Relaxed structures from a DFT study of Ti2AlN (P63/mmc); MAX-phase structure, in tension along [0001]

They can include metastable forms, forms that only their symmetry keeps from distorting, and reference structures, such as a clean host or a free molecule. Many lattices were held, and may come from another functional.

The crystal (Ti2AlN), relaxed in r2SCAN with its tensile strain held at 1% and its other strains free:
{"group": "P6_3/mmc", "cell": {"a": 2.97, "c": 13.753}, "sites": [["Al", "2c", "1/3", "2/3", 0.25], ["N", "2a", 0, 0, 0], ["Ti", "4f", "1/3", "2/3", 0.5853]]}

The crystal (Ti2AlN), relaxed in r2SCAN with its tensile strain held at 2.5% and its other strains free:
{"group": "P6_3/mmc", "cell": {"a": 2.961, "c": 13.957}, "sites": [["Al", "2c", "1/3", "2/3", 0.25], ["N", "2a", 0, 0, 0], ["Ti", "4f", "1/3", "2/3", 0.5849]]}

The crystal (Ti2AlN), relaxed in r2SCAN with its tensile strain held at 5% and its other strains free:
{"group": "P6_3/mmc", "cell": {"a": 2.948, "c": 14.298}, "sites": [["Al", "2c", "1/3", "2/3", 0.25], ["N", "2a", 0, 0, 0], ["Ti", "4f", "1/3", "2/3", 0.5841]]}

The crystal (Ti2AlN), relaxed in r2SCAN with its tensile strain held at 7.5% and its other strains free:
{"group": "P6_3/mmc", "cell": {"a": 2.939, "c": 14.638}, "sites": [["Al", "2c", "1/3", "2/3", 0.25], ["N", "2a", 0, 0, 0], ["Ti", "4f", "1/3", "2/3", 0.583]]}

The crystal (Ti2AlN), relaxed in r2SCAN with its tensile strain held at 10% and its other strains free:
{"group": "P6_3/mmc", "cell": {"a": 2.932, "c": 14.979}, "sites": [["Al", "2c", "1/3", "2/3", 0.25], ["N", "2a", 0, 0, 0], ["Ti", "4f", "1/3", "2/3", 0.5819]]}

The crystal (Ti2AlN), relaxed in r2SCAN with its tensile strain held at 12.5% and its other strains free:
{"group": "P6_3/mmc", "cell": {"a": 2.925, "c": 15.319}, "sites": [["Al", "2c", "1/3", "2/3", 0.25], ["N", "2a", 0, 0, 0], ["Ti", "4f", "1/3", "2/3", 0.5807]]}

The crystal (Ti2AlN), relaxed in r2SCAN with its tensile strain held at 15% and its other strains free:
{"group": "P6_3/mmc", "cell": {"a": 2.921, "c": 15.66}, "sites": [["Al", "2c", "1/3", "2/3", 0.25], ["N", "2a", 0, 0, 0], ["Ti", "4f", "1/3", "2/3", 0.5794]]}

The crystal (Ti2AlN), relaxed in r2SCAN with its tensile strain held at 17.5% and its other strains free:
{"group": "P6_3/mmc", "cell": {"a": 2.916, "c": 16.0}, "sites": [["Al", "2c", "1/3", "2/3", 0.25], ["N", "2a", 0, 0, 0], ["Ti", "4f", "1/3", "2/3", 0.578]]}

The crystal (Ti2AlN), relaxed in r2SCAN with its tensile strain held at 22.5% and its other strains free:
{"group": "P6_3/mmc", "cell": {"a": 2.913, "c": 16.681}, "sites": [["Al", "2c", "1/3", "2/3", 0.25], ["N", "2a", 0, 0, 0], ["Ti", "4f", "1/3", "2/3", 0.5747]]}

The crystal (Ti2AlN), relaxed in r2SCAN with its tensile strain held at 25% and its other strains free:
{"group": "P6_3/mmc", "cell": {"a": 2.912, "c": 17.021}, "sites": [["Al", "2c", "1/3", "2/3", 0.25], ["N", "2a", 0, 0, 0], ["Ti", "4f", "1/3", "2/3", 0.5731]]}

The crystal (Ti2AlN), relaxed in r2SCAN with its tensile strain held at 20% and its other strains free:
{"group": "P6_3/mmc", "cell": {"a": 2.914, "c": 16.34}, "sites": [["Al", "2c", "1/3", "2/3", 0.25], ["N", "2a", 0, 0, 0], ["Ti", "4f", "1/3", "2/3", 0.5764]]}

The crystal (Ti2AlN), relaxed in PBEsol with its tensile strain held at 1% and its other strains free:
{"group": "P6_3/mmc", "cell": {"a": 2.957, "c": 13.677}, "sites": [["Al", "2c", "1/3", "2/3", 0.25], ["N", "2a", 0, 0, 0], ["Ti", "4f", "1/3", "2/3", 0.5847]]}

The crystal (Ti2AlN), relaxed in PBEsol with its tensile strain held at 2.5% and its other strains free:
{"group": "P6_3/mmc", "cell": {"a": 2.949, "c": 13.88}, "sites": [["Al", "2c", "1/3", "2/3", 0.25], ["N", "2a", 0, 0, 0], ["Ti", "4f", "1/3", "2/3", 0.5842]]}

The crystal (Ti2AlN), relaxed in PBEsol with its tensile strain held at 5% and its other strains free:
{"group": "P6_3/mmc", "cell": {"a": 2.936, "c": 14.218}, "sites": [["Al", "2c", "1/3", "2/3", 0.25], ["N", "2a", 0, 0, 0], ["Ti", "4f", "1/3", "2/3", 0.5834]]}

The crystal (Ti2AlN), relaxed in PBEsol with its tensile strain held at 7.5% and its other strains free:
{"group": "P6_3/mmc", "cell": {"a": 2.927, "c": 14.557}, "sites": [["Al", "2c", "1/3", "2/3", 0.25], ["N", "2a", 0, 0, 0], ["Ti", "4f", "1/3", "2/3", 0.5823]]}

The crystal (Ti2AlN), relaxed in PBEsol with its tensile strain held at 10% and its other strains free:
{"group": "P6_3/mmc", "cell": {"a": 2.919, "c": 14.896}, "sites": [["Al", "2c", "1/3", "2/3", 0.25], ["N", "2a", 0, 0, 0], ["Ti", "4f", "1/3", "2/3", 0.5812]]}

The crystal (Ti2AlN), relaxed in PBEsol with its tensile strain held at 12.5% and its other strains free:
{"group": "P6_3/mmc", "cell": {"a": 2.912, "c": 15.234}, "sites": [["Al", "2c", "1/3", "2/3", 0.25], ["N", "2a", 0, 0, 0], ["Ti", "4f", "1/3", "2/3", 0.58]]}

The crystal (Ti2AlN), relaxed in PBEsol with its tensile strain held at 15% and its other strains free:
{"group": "P6_3/mmc", "cell": {"a": 2.908, "c": 15.573}, "sites": [["Al", "2c", "1/3", "2/3", 0.25], ["N", "2a", 0, 0, 0], ["Ti", "4f", "1/3", "2/3", 0.5787]]}

The crystal (Ti2AlN), relaxed in PBEsol with its tensile strain held at 17.5% and its other strains free:
{"group": "P6_3/mmc", "cell": {"a": 2.904, "c": 15.911}, "sites": [["Al", "2c", "1/3", "2/3", 0.25], ["N", "2a", 0, 0, 0], ["Ti", "4f", "1/3", "2/3", 0.5772]]}

The crystal (Ti2AlN), relaxed in PBEsol with its tensile strain held at 22.5% and its other strains free:
{"group": "P6_3/mmc", "cell": {"a": 2.901, "c": 16.588}, "sites": [["Al", "2c", "1/3", "2/3", 0.25], ["N", "2a", 0, 0, 0], ["Ti", "4f", "1/3", "2/3", 0.574]]}

The crystal (Ti2AlN), relaxed in PBEsol with its tensile strain held at 25% and its other strains free:
{"group": "P6_3/mmc", "cell": {"a": 2.899, "c": 16.927}, "sites": [["Al", "2c", "1/3", "2/3", 0.25], ["N", "2a", 0, 0, 0], ["Ti", "4f", "1/3", "2/3", 0.5723]]}

The crystal (Ti2AlN), relaxed in PBEsol with its tensile strain held at 20% and its other strains free:
{"group": "P6_3/mmc", "cell": {"a": 2.902, "c": 16.25}, "sites": [["Al", "2c", "1/3", "2/3", 0.25], ["N", "2a", 0, 0, 0], ["Ti", "4f", "1/3", "2/3", 0.5757]]}

The crystal (Ti2AlN), relaxed in RPBE with its tensile strain held at 1% and its other strains free:
{"group": "P6_3/mmc", "cell": {"a": 3.005, "c": 13.873}, "sites": [["Al", "2c", "1/3", "2/3", 0.25], ["N", "2a", 0, 0, 0], ["Ti", "4f", "1/3", "2/3", 0.5849]]}

The crystal (Ti2AlN), relaxed in RPBE with its tensile strain held at 2.5% and its other strains free:
{"group": "P6_3/mmc", "cell": {"a": 2.997, "c": 14.079}, "sites": [["Al", "2c", "1/3", "2/3", 0.25], ["N", "2a", 0, 0, 0], ["Ti", "4f", "1/3", "2/3", 0.5845]]}

The crystal (Ti2AlN), relaxed in RPBE with its tensile strain held at 5% and its other strains free:
{"group": "P6_3/mmc", "cell": {"a": 2.984, "c": 14.422}, "sites": [["Al", "2c", "1/3", "2/3", 0.25], ["N", "2a", 0, 0, 0], ["Ti", "4f", "1/3", "2/3", 0.5836]]}

The crystal (Ti2AlN), relaxed in RPBE with its tensile strain held at 7.5% and its other strains free:
{"group": "P6_3/mmc", "cell": {"a": 2.974, "c": 14.766}, "sites": [["Al", "2c", "1/3", "2/3", 0.25], ["N", "2a", 0, 0, 0], ["Ti", "4f", "1/3", "2/3", 0.5827]]}

The crystal (Ti2AlN), relaxed in RPBE with its tensile strain held at 10% and its other strains free:
{"group": "P6_3/mmc", "cell": {"a": 2.967, "c": 15.109}, "sites": [["Al", "2c", "1/3", "2/3", 0.25], ["N", "2a", 0, 0, 0], ["Ti", "4f", "1/3", "2/3", 0.5815]]}

The crystal (Ti2AlN), relaxed in RPBE with its tensile strain held at 12.5% and its other strains free:
{"group": "P6_3/mmc", "cell": {"a": 2.959, "c": 15.452}, "sites": [["Al", "2c", "1/3", "2/3", 0.25], ["N", "2a", 0, 0, 0], ["Ti", "4f", "1/3", "2/3", 0.5804]]}

The crystal (Ti2AlN), relaxed in RPBE with its tensile strain held at 15% and its other strains free:
{"group": "P6_3/mmc", "cell": {"a": 2.955, "c": 15.796}, "sites": [["Al", "2c", "1/3", "2/3", 0.25], ["N", "2a", 0, 0, 0], ["Ti", "4f", "1/3", "2/3", 0.579]]}

The crystal (Ti2AlN), relaxed in RPBE with its tensile strain held at 17.5% and its other strains free:
{"group": "P6_3/mmc", "cell": {"a": 2.951, "c": 16.139}, "sites": [["Al", "2c", "1/3", "2/3", 0.25], ["N", "2a", 0, 0, 0], ["Ti", "4f", "1/3", "2/3", 0.5776]]}

The crystal (Ti2AlN), relaxed in RPBE with its tensile strain held at 22.5% and its other strains free:
{"group": "P6_3/mmc", "cell": {"a": 2.949, "c": 16.826}, "sites": [["Al", "2c", "1/3", "2/3", 0.25], ["N", "2a", 0, 0, 0], ["Ti", "4f", "1/3", "2/3", 0.5742]]}

The crystal (Ti2AlN), relaxed in RPBE with its tensile strain held at 25% and its other strains free:
{"group": "P6_3/mmc", "cell": {"a": 2.947, "c": 17.169}, "sites": [["Al", "2c", "1/3", "2/3", 0.25], ["N", "2a", 0, 0, 0], ["Ti", "4f", "1/3", "2/3", 0.5725]]}

The crystal (Ti2AlN), relaxed in RPBE with its tensile strain held at 20% and its other strains free:
{"group": "P6_3/mmc", "cell": {"a": 2.95, "c": 16.483}, "sites": [["Al", "2c", "1/3", "2/3", 0.25], ["N", "2a", 0, 0, 0], ["Ti", "4f", "1/3", "2/3", 0.5759]]}
